orthorhombic zinc monoantimonide in Pbca, no. 61, Te_Sb, 1/16 substitution by PET-OMat-S (machine-learned potential) → substitution energy -0.32 eV
AgTaO3 in R-3c, Mo substituting for Ta, 1 in 8 by SCAN (remark: doubtful: it includes the strain energy of another functional's geometry) → substitution energy 3.97 eV
ordered Hf0.5Ti0.5S0.5Se1.5 in P3m1, no. 156, Cl_Se (site 3 of 3), 1/12 substitution by r²SCAN+rVV10 (remark: doubtful: it includes the strain energy of another functional's geometry) → substitution energy -0.88 eV
CaBe2Ge2 in P4/nmm, no. 129, Hf_Ca, 1/8 substitution by r²SCAN (remark: doubtful: it includes the strain energy of another functional's geometry) → substitution energy 1.71 eV
ordered Al0.25Ga0.75N in P-43m, no. 215, Mg_Al, 1/4 substitution by GGA-PBEsol → substitution energy 3.02 eV
ordered WS0.5Se1.5 in P3m1, no. 156, Br_S, 1/4 substitution by GGA-PBE (remark: doubtful: it includes the strain energy of another functional's geometry) → substitution energy 2.03 eV
beta-InSe in P63/mmc, S substituting for Se, 1 in 16 by DFT-LDA (remark: doubtful: it includes the strain energy of another functional's geometry) → substitution energy -0.25 eV
Mg2PdAg in Cmmm, Hg substituting for Ag, under +1.2% of biaxial strain in the (110) plane, 1 in 8 by r²SCAN → substitution energy -0.16 eV
TiNb3Al2C2 in P3m1, N substituting for C (next to 3 Nb and 3 Ti), 1 in 8 by GGA-PBEsol (remark: doubtful: it includes the strain energy of another functional's geometry) → substitution energy -1.67 eV
ordered NaReAs0.5P0.5 in P4mm, no. 99, Te_P, biaxial ε∥ = +3% on (001), doping level 1/4 by SCAN (remark: doubtful: it includes the strain energy of another functional's geometry) → substitution energy 0.77 eV
TaMoSSe3 in P3m1, no. 156, Br_S, 1/4 substitution by PET-MAD-S 1.6 (machine-learned potential) (remark: doubtful: it includes the strain energy of another functional's geometry) → substitution energy 0.87 eV
TiSiC2 in P3m1, Sc substituting for Ti (site 2 of 3), 1 in 9 by DFT-LDA (remark: doubtful: it includes the strain energy of another functional's geometry) → substitution energy 1.17 eV
Na4SeSO8 in F222, no. 22, N_O (4-fold site), 1/16 substitution by SevenNet-0+D3(BJ) (machine-learned potential) → substitution energy 4.57 eV
ScNi2 in Fd-3m, no. 227, Ca_Sc, 1/8 substitution by PET-OMat-S (machine-learned potential) → substitution energy 1.18 eV
BiSb3Se3Te3 in Cm, no. 8, As_Se (site 2 of 3), 1/9 substitution by r²SCAN+D3(BJ) (remark: doubtful: it includes the strain energy of another functional's geometry) → substitution energy 1.04 eV
MgAg6Cl8 in I4/mmm, no. 139, Se_Cl (6-fold site), 1/16 substitution by WC (remark: doubtful: it includes the strain energy of another functional's geometry) → substitution energy 1.41 eV
SnPtSe4 in P-3m1, Bi substituting for Se (next to 3 Sn), 1 in 16 by DFT-LDA (remark: doubtful: it includes the strain energy of another functional's geometry) → substitution energy 1.23 eV
Pb6SeTe5 in P-3m1, no. 164, Sb_Pb (site 3 of 3), 1/18 substitution by GGA-PBEsol → substitution energy 1.21 eV
AlBNP in P3m1, no. 156, Pb_Al, 1/9 substitution by r²SCAN+rVV10 (remark: doubtful: it includes the strain energy of another functional's geometry) → substitution energy 4.83 eV
InGa2N3 in P3m1, Cd substituting for In (site 2 of 2), 1 in 6 by PET-OMAD-S (machine-learned potential) → substitution energy 1.71 eV
AgBiS in Pnma, Se substituting for S, 1 in 8 by GGA-PBE → substitution energy -0.08 eV
KBa4Sb3O in Fmmm, no. 69, La_Ba, 1/16 substitution by r²SCAN+D3(BJ) (remark: doubtful: it includes the strain energy of another functional's geometry) → substitution energy 0.05 eV
In2AlAsSb2 in P3m1, no. 156, Se_Sb (next to 1 Al and 3 In), 1/8 substitution by r²SCAN → substitution energy -0.39 eV
BiSbSeTe2 in Cm, no. 8, Cl_Se (3-fold site), 1/6 substitution by MACE-MPA-0+D3(BJ) (machine-learned potential) → substitution energy -0.67 eV
ordered GeS0.5Te0.5 in Cm, no. 8, Al_Ge (site 1 of 2), 1/18 substitution by GGA-PBE (remark: doubtful: it includes the strain energy of another functional's geometry) → substitution energy -0.42 eV
ordered Ge1.5Si1.5N4 in C2, no. 5, Al_Ge (site 1 of 2), 1/6 substitution by PET-OMat-S (machine-learned potential) → substitution energy -1.69 eV
beta-aluminium fluoride, Pb_Al (site 1 of 2), 1/6 substitution by PBEsol+D3(BJ) (remark: doubtful: it includes the strain energy of another functional's geometry) → substitution energy 7.51 eV
Ti2ReB2 in P4/mbm, no. 127, Cr_Re, 1/6 substitution by r²SCAN+rVV10 (remark: doubtful: it includes the strain energy of another functional's geometry) → substitution energy 1.21 eV
ordered W0.5Mo0.5SeTe in P-6m2, no. 187, S_Te, 1/8 substitution by GGA-PBEsol (remark: doubtful: it includes the strain energy of another functional's geometry) → substitution energy -1.17 eV
Mg5Pb in P-62m, no. 189, Sn_Mg (next to 10 Mg and 2 Pb), 1/30 substitution by optB88-vdW (remark: doubtful: it includes the strain energy of another functional's geometry) → substitution energy -0.15 eV
ordered Hf0.5Ti0.5O2 in I-4m2, no. 119, vanadium at the Ti position, 1/5 substitution by GGA-PBE (remark: doubtful: it includes the strain energy of another functional's geometry) → substitution energy 2.66 eV
Zr2NbCN2 in Imm2, no. 44, O_N (site 2 of 2), 1/10 substitution by r²SCAN → substitution energy -1.57 eV